First-principles data

compound & system & method & remark & result \\
\hline
vapor-phase ligand metathesis of HfCl$_4$ with SiF$_4$ giving HfCl$_3$F and SiClF$_3$ & - & PW6B95-D3(BJ)//ωB97X-D3(BJ) & not checked against measurements; part of the path wasn't followed, so the barrier may be higher & relative enthalpy ΔH of the singlet TS at 298 K (separated reactants as zero) 61.4 kJ mol⁻¹ \\
gas-phase ligand exchange Pt(acac)2 + Al(CH3)2Cl → Pt(acac)Cl + Al(acac)(CH3)2 & acac: acetylacetonate & ωB97M-V//ωB97X-D3(BJ) & not checked against measurements & enthalpy of the singlet transition state for step 2 of 2 relative to the separated reactants at 298 K -88.4 kJ mol⁻¹ \\
vapor-phase ligand metathesis of RhCl(PF₃)₂ with SiH(CH₃)₃ giving RhH(PF₃)₂ and SiCl(CH₃)₃ & - & r2SCAN-D4//ωB97X-D3(BJ) & not checked against measurements; one step's saddle wasn't found in DFT & enthalpy of the singlet transition state for step 2 of 2 relative to the separated reactants at 298 K -65.6 kJ mol⁻¹ \\
vapor-phase ligand metathesis of TaH$_2$Br$_3$ with AlH$_3$ giving TaH$_3$Br$_2$ and AlH$_2$Br & - & PW6B95-D3(BJ)//ωB97X-D3(BJ) & not checked against measurements & enthalpy of the singlet transition state for step 1 of 2 relative to the separated reactants at 298 K -120.8 kJ mol⁻¹ \\
vapor-phase ligand metathesis of RhCl(CO)$_2$ with GeH$_4$ giving RhH(CO)$_2$ and GeH$_3$Cl & - & CCSD(T)//ωB97X-D3(BJ) & not checked against measurements; its basis overbinds saddles with such heavy atoms, so the barrier is probably too low & enthalpy of the singlet transition state for step 1 of 2 relative to the separated reactants at 298 K -78.1 kJ mol⁻¹ \\
gas-phase ligand exchange NbCp(CO)4 + AlCl3 → NbCl(CO)4 + AlCpCl2 & - & r2SCAN-D4//ωB97X-D3(BJ) & not checked against measurements; one step's saddle wasn't found in DFT & enthalpy of the singlet transition state for step 1 of 2 relative to the separated reactants at 298 K 45.9 kJ mol⁻¹ \\
vapor-phase ligand metathesis of Pt(CH$_2$CHCH$_2$)$_2$ with Si$_2$H$_6$ giving PtH(CH$_2$CHCH$_2$) and CH$_2$CHCH$_2$SiH$_2$SiH$_3$ & - & ωB97M-V//ωB97X-D3(BJ) & not checked against measurements; a lower saddle may exist & enthalpy of the singlet transition state for step 2 of 2 relative to the separated reactants at 298 K 53.2 kJ mol⁻¹ \\
gas-phase oxidative-addition pathway from Pt(CH$_3$)$_2$ + SiHCl$_3$ to PtH(SiCl$_3$)(CH$_3$)$_2$ & - & CCSD(T)//ωB97X-D3(BJ) & the same calculation in ωB97M-V missed its lab check on activation energies; its basis overbinds saddles with such heavy atoms, so the barrier is probably too low & enthalpy of the singlet transition state for step 2 of 2 relative to the separated reactants at 298 K -105.1 kJ mol⁻¹ \\
gas-phase ligand exchange Ir(EtCp)(CO)2 + AlCl3 → IrCl(CO)2 + Al(EtCp)Cl2 & - & PBE0-D3(BJ)//ωB97X-D3(BJ) & not checked against measurements & enthalpy of the singlet transition state for step 1 of 2 relative to the separated reactants at 298 K 30.4 kJ mol⁻¹ \\
gas-phase ligand transfer Pt(CH$_3$)$_2$(1,5-cod) + SiH$_2$I$_2$ → Pt(CH$_3$)(1,5-cod)I + SiH$_2$ICH$_3$ & cod: 1,5-cyclooctadiene & PW6B95-D3(BJ)//ωB97X-D3(BJ) & not checked against measurements; part of the path wasn't followed, so the barrier may be higher & enthalpy of the singlet transition state for step 2 of 2 relative to the separated reactants at 298 K 63.8 kJ mol⁻¹ \\
gas-phase silylation Ir(EtCp)(CO)2 + SiH4 → Ir(SiH3)(CO)2 + EtCpH & EtCpH: 1-ethylcyclopentadiene & ωB97M-V//ωB97X-D3(BJ) & not checked against measurements & enthalpy of the singlet transition state for step 1 of 2 relative to the separated reactants at 298 K 113.6 kJ mol⁻¹ \\
gas-phase silylation Rh(EtCp)(cod) + SiH4 → Rh(SiH3)(cod) + EtCpH & EtCpH: 1-ethylcyclopentadiene, cod: 1,5-cyclooctadiene & ωB97M-V//ωB97X-D3(BJ) & not checked against measurements; part of the path wasn't followed, so the barrier may be higher; a lower saddle may exist & enthalpy of the singlet transition state for step 1 of 2 relative to the separated reactants at 298 K 127.0 kJ mol⁻¹ \\
the gas-phase ligand exchange Ti(CH3)Cl3 + Zn(C2H5)2 → Ti(C2H5)(CH3)Cl2 + Zn(C2H5)Cl & - & PW6B95-D3(BJ)//ωB97X-D3(BJ) & not checked against measurements; the saddle lies below the separated products; part of the path wasn't followed, so the barrier may be higher & relative enthalpy ΔH of the singlet TS at 298 K (separated reactants as zero) -7.8 kJ mol⁻¹ \\
vapor-phase ligand metathesis of TaCl$_5$ with Ga(CH$_3$)$_3$ giving Ta(CH$_3$)Cl$_4$ and Ga(CH$_3$)$_2$Cl & - & r2SCAN-D4//ωB97X-D3(BJ) & not checked against measurements & enthalpy of the singlet transition state for step 1 of 2 relative to the separated reactants at 298 K -18.9 kJ mol⁻¹ \\
gas-phase oxidative addition Ru(chd)(CO)2 + PH3 → RuH(PH2)(chd)(CO)2 & chd: 1,3-cyclohexadiene & r2SCAN-D4//ωB97X-D3(BJ) & the same calculation in ωB97M-V missed its lab check on activation energies & enthalpy of the singlet transition state for step 2 of 2 relative to the separated reactants at 298 K -55.4 kJ mol⁻¹ \\
gas-phase protolysis Pt(MeCp)(CH3)2I + HI → Pt(MeCp)(CH3)I2 + CH4 & - & ωB97M-V//ωB97X-D3(BJ) & this method missed its lab check on activation energies & enthalpy of the singlet transition state for step 1 of 2 relative to the separated reactants at 298 K 101.4 kJ mol⁻¹ \\
gas-phase reaction CoCp(CO)2 + SiF(OSiH3)3 → CoF(CO)2 + Si(OSiH3)3(cyclo[CHCHCHCHCH]) & second reactant: a molecular model of a fluoride; surface modeled: silica & ωB97M-V//ωB97X-D3(BJ) & not checked against measurements; another of the model's groups binds in the highest saddle, which may lie too low & enthalpy of the activated complex at 298 K relative to the separated-reactant asymptote (triplet route, elementary step 1 of 2) 134.4 kJ mol⁻¹ \\
vapor-phase ligand metathesis of ZrF$_4$ with SiH$_2$Cl$_2$ giving ZrHF$_3$ and SiHCl$_2$F & - & r2SCAN-D4//ωB97X-D3(BJ) & not checked against measurements & enthalpy of the singlet transition state for step 2 of 2 relative to the separated reactants at 298 K 63.2 kJ mol⁻¹ \\
gas-phase silylation Ni(dmap)2 + Si2H6 → Ni(SiH3)(dmap) + SiH3OCH(CH2N(CH3)2)(CH3) & dmap: 1-dimethylamino-2-propoxide & r2SCAN-D4//ωB97X-D3(BJ) & not checked against measurements; the saddle lies below the separated products; part of the path wasn't followed, so the barrier may be higher & H(TS) − H(reactants) at 298 K, triplet path, reactants at infinite separation 27.4 kJ mol⁻¹ \\
the gas-phase ligand exchange Ru(Me-amd)2(CO)2 + BCl3 → Ru(Me-amd)Cl(CO)2 + BCl2N(C(CH3)(NCH3))(CH3) & Me-amd: N,N'-dimethylacetamidinate & PW6B95-D3(BJ)//ωB97X-D3(BJ) & not checked against measurements & enthalpy of the singlet transition state for step 1 of 2 relative to the separated reactants at 298 K -61.4 kJ mol⁻¹ \\
the gas-phase addition MoO2(acac)2 + HCHO → Mo(HCOO)(acac)2(OH) & acac: acetylacetonate & ωB97M-V//ωB97X-D3(BJ) & not checked against measurements & enthalpy of the activated complex at 298 K relative to the separated-reactant asymptote (triplet route, elementary step 1 of 2) 221.3 kJ mol⁻¹ \\
NiCl$_2$ + SiHCl → Ni(SiHCl$_2$)Cl (insertion, gas phase) & - & PBE0-D3(BJ)//ωB97X-D3(BJ) & the same calculation in ωB97M-V missed its lab check on activation energies; spin-contaminated; part of the path wasn't followed, so the barrier may be higher & relative enthalpy ΔH of the singlet TS at 298 K (separated reactants as zero) -104.9 kJ mol⁻¹ \\
gas-phase reaction Ta(OH)$_2$I$_3$ + H$_2$O → Ta(OH)$_3$I$_2$ + HI & - & PW6B95-D3(BJ)//ωB97X-D3(BJ) & the same calculation in ωB97M-V missed its lab check on activation energies & enthalpy of the singlet transition state for step 2 of 2 relative to the separated reactants at 298 K -12.8 kJ mol⁻¹ \\
the gas-phase abstraction Ir(acac)(CO)2 + O → Ir(CH3C(O)CHC(CH2)O)(CO)2 + OH & acac: acetylacetonate & ωB97M-V//ωB97X-D3(BJ) & this method missed its lab check on activation energies & enthalpy of the activated complex at 298 K relative to the separated-reactant asymptote (triplet route, elementary step 2 of 2) 20.6 kJ mol⁻¹ \\